Computed values

Q: What does r²SCAN+rVV10 give for the reaction Ru(EtCp)* + H2 → RuH* + EtCpH on amorphous HfO₂ carrying chemisorbed O-Ru(EtCp)* (from Ru(EtCp)(dmpd) + O-H*, Hdmpd eliminated), 6.7 OH per nm² (slab cell with a surface area of 1.19 nm²) (remark: not checked against measurements; from a constrained structure, not a true saddle; one patch of a glass that a learned potential made; the reference surface relaxed to a lower form)?
A: The activation barrier (from the adsorbed state) is 0.70 eV and the transition-state energy (relative to the separated reactants) is 0.46 eV.